DFT results

Calculations on At1 C2 Sr2 (C2/c) with r²SCAN+rVV10 yield a real relative permittivity (n² − k²) at 633 nm of 3.2 and an optical dielectric constant (imaginary part, 633 nm) of 2.7.
With r2SCAN, we obtain for Ga2 Ir3 Ti1 (P4/mmm) an unscreened free-electron (Drude) plasma energy of 5.47 eV, a smallest principal value of unscreened ħω_p of 5.24 eV, an energy of the lowest plasmon mode of 20.42 eV, a fraction of incident sunlight absorbed by an opaque specimen of 45 %, a T_lum (film thickness 10 nm) of 24 % and a hyperbolic window width of 0.00 eV.
Calculations on F9 O3 V4 (P1) with r²SCAN+U yield a shear elastic modulus of 45.0 GPa, a Young's modulus (Y) of 90.1 GPa, a Poisson ratio (ν) of 0.00, a ρ of 3.51 g/cc, an inverse volume compressibility of 23.9 GPa and a universal anisotropy index A^U of 2.8.
With r2SCAN, we obtain for Ag1 O12 P3 Sn2 (R-3) a Bader partial charge averaged over Ag sites of 0.78 e, a Bader partial charge averaged over Sn sites of 2.78 e, a Bader partial charge averaged over P sites of 3.91 e and a Bader partial charge averaged over O sites of -1.51 e.
With r2SCAN, we obtain for Cd1 O6 Te1 Th1 (P-31c) a shortest Te–O distance of 1.93 angstrom, a shortest Cd–O distance of 2.29 angstrom and a shortest Th–O distance of 2.34 angstrom.
With r2SCAN, we obtain for O5 Pb1 U1 Zn1 (C2/c) a b-axis hole mass m_h,b of 3.2 mₑ, a hole eff. mass (7° from a) of 3.3 mₑ and a hole effective mass at 7° from the c* axis of 11 mₑ.
With r2SCAN, we obtain for LiSc2RuO6 (P21/c) a net magnetization of 0.0 Bohr magnetons per atom.
Calculations on Co2 Ga2 La1 (Fmmm) with r2SCAN yield a Bader partial charge averaged over La sites of 1.46 e, a Bader partial charge averaged over Co sites of -0.54 e and a Bader partial charge averaged over Ga sites of -0.19 e.
With r2SCAN, we obtain for Ag4 La2 Mg1 Sn3 (P-4m2) an unscreened free-electron (Drude) plasma energy of 3.66 eV, a smallest principal value of unscreened ħω_p of 3.25 eV, an energy of the lowest plasmon mode of 11.26 eV, a fraction of incident sunlight absorbed by an opaque specimen of 45 %, a T_lum (film thickness 10 nm) of 27 % and a hyperbolic window width of 0.00 eV.
With r2SCAN, we obtain for Bi1 Ca2 Ir1 N1 (P4/mmm) a cell volume per atom of 22 Å^3/atom.
Calculations on N1 Sr3 Zn1 (Pm-3m) with r²SCAN+rVV10 yield a shear elastic modulus of 33.1 GPa, a Young's modulus (Y) of 78.2 GPa, a Poisson ratio (ν) of 0.18, a ρ of 4.00 g/cc, an inverse volume compressibility of 40.6 GPa and a universal anisotropy index A^U of 0.02.
Calculations on Cu2 Mg5 Y1 (Immm) with r2SCAN yield a cell volume per atom of 21 Å^3/atom.
With r²SCAN+rVV10, we obtain for Tl2CeNpSe4 (P2/m) an electron effective mass m* of 9.80 mₑ.
With r2SCAN, we obtain for Ti2TaAu (P4/mmm) a Drude plasma energy ħΩ_p of 5.16 eV, a Fermi velocity v_F (rms) of 4.33 ×10⁵ m/s, a product of resistivity and mean free path of 8.34 ×10⁻¹⁶ Ω m², a minimum plasma frequency of 4.19 eV, a maximum Drude plasma frequency of 5.59 eV and a ρλ along the most favorable axis of 7.36 ×10⁻¹⁶ Ω m².
With r2SCAN, we obtain for B2 N3 Ni2 Sc3 (I4/mmm) a principal component of the electric field gradient at the nickel site of 2.35 ×10²¹ V/m², a Ni quadrupolar asymmetry parameter η_Q of 0.00, an abs(C_Q) for Ni of 9.19 MHz, a highest Ni NQR frequency of 4.60 MHz, a principal component of the electric field gradient at the boron site of -1.55 ×10²¹ V/m² and a B quadrupolar asymmetry parameter η_Q of 0.00.
Calculations on Hf1 O12 Tl2 U3 (R-3m) with r2SCAN yield an effective mass of electrons in the (001) plane of 12 mₑ and an electron m* (∥ c) of 21 mₑ.
With r2SCAN, we obtain for Y3Zn2Ga (P-3m1) a shortest Y–Zn distance of 3.01 angstrom and a shortest Y–Ga distance of 3.09 angstrom.
Calculations on C1 Hf2 P1 (R-3m) with r2SCAN yield a density of states at the Fermi level with spin-orbit coupling of 0.29 per eV per atom and an atomisation energy per atom including spin-orbit effects of 6.96 eV atom⁻¹.
With r2SCAN, we obtain for In6 La1 Pd4 (I-42m) a hyperbolic window width of 0.00 eV and a mean imaginary part of the interband dielectric function from 800 to 2500 nm of 34.
With r2SCAN, we obtain for La7 Sn1 (Fm-3m) a g(E_F) of 1.22 per eV per atom.
With r2SCAN, we obtain for Cu1 Dy1 Eu1 S3 (Pnma) a shortest Cu–S distance of 2.31 angstrom, a shortest Dy–S distance of 2.71 angstrom and a shortest Eu–S distance of 2.96 angstrom.
Calculations on B2 Ce2 Ir5 (R-3m) with r2SCAN yield a real relative permittivity (n² − k²) at 633 nm of 3.7 and an optical dielectric constant (imaginary part, 633 nm) of 31.
With r2SCAN, we obtain for In1 La1 N1 Y2 (P4/mmm) a second-order elastic constant C11 of 160 GPa, a second-order elastic constant C12 of 55.5 GPa, a second-order elastic constant C13 of 37.1 GPa, a second-order elastic constant C33 of 167 GPa, a second-order elastic constant C44 of 48.7 GPa and a second-order elastic constant C66 of 74.7 GPa.
With r²SCAN+U, we obtain for CoFeF6 (P-1) a site-resolved magnetic moment (Co) of -3.14 μ_B and a site-resolved magnetic moment (Fe) of 4.06 μ_B.
With r2SCAN, we obtain for Ti6MoZn5 (Cmmm) a second-order elastic constant C11 of 241 GPa, a second-order elastic constant C12 of 40.8 GPa, a second-order elastic constant C13 of 115 GPa, a second-order elastic constant C22 of 241 GPa, a second-order elastic constant C23 of 113 GPa and a second-order elastic constant C33 of 168 GPa.
With r²SCAN+U, we obtain for Al3 Ce1 Eu1 O7 (Cmm2) an E_f of -3.5 eV atom⁻¹.
With r²SCAN+rVV10, we obtain for C18H16CdN14O2 (P-1) a per-atom electron population of the occupied Cd(4d) states of 10, a mean energy of the filled cadmium 4d states measured from the valence band edge of -6.23 eV, a per-atom electron population of the occupied C(2p) states of 2.7, a mean energy of the filled carbon 2p states measured from the valence band edge of -5.04 eV, a per-atom electron population of the occupied O(2p) states of 5.1 and a mean energy of the filled oxygen 2p states measured from the valence band edge of -3.90 eV.
Calculations on Cl6 Cu1 Mn1 (C2/m) with r²SCAN+U+rVV10 yield a cell volume per atom of 23 Å^3/atom.
With r2SCAN, we obtain for Rh6 Ti1 W1 (P4/mmm) a CIELAB lightness L* of 85, a CIELAB a* of 2, a b* of -4 and a CIELAB chroma of 4.
With r2SCAN, we obtain for NiSnGe (Pnma) a ρλ along the worst axis of 14.7 ×10⁻¹⁶ Ω m².
Calculations on Al4 Ba1 O7 (C2/c) with r2SCAN yield a per-atom electron population of the occupied Ba(5p) states of 5.9, a mean energy of the filled barium 5p states measured from the valence band edge of -10.58 eV, a per-atom electron population of the occupied Al(3p) states of 0.7, a mean energy of the filled aluminum 3p states measured from the valence band edge of -3.70 eV, a per-atom electron population of the occupied O(2p) states of 5.3 and a mean energy of the filled oxygen 2p states measured from the valence band edge of -2.71 eV.
Calculations on NbV4Sn (F-43m) with r2SCAN yield a density of states at the Fermi level with spin-orbit coupling of 1.43 per eV per atom.